Simulation summary

At the HSEsol level, FK3O4 in I4/mmm shows an atomic volume of 17 Å³/atom.